Calculated properties

We ran detailed balance with unit sticking on optB88-vdW//rev-vdW-DF2 on Al(CH3)Cl2 adsorbed on Al/Ru-terminated RuAl(110) (remark: the same calculation in rev-vdW-DF2 missed its lab check on binding energies) and found that its log₁₀ of the desorption rate coefficient in s⁻¹ at 200 °C is -4.5, its log₁₀ of the desorption rate coefficient in s⁻¹ at 300 °C is -0.8 and its log₁₀ of the desorption rate coefficient in s⁻¹ at 400 °C is 1.8.
We ran HSE06 on r2SCAN geometries on an In atom (bonded to 5 O at 2.10 to 2.17 Å) in amorphous In-Ga-O with In:Ga = 1:2 (defect-free, melt-quenched sample 5) (remark: such values missed their lab check, which had only other elements; a learned potential made the glass) and found that its ¹¹⁵In nuclear quadrupole coupling constant (C_Q) is 193 MHz.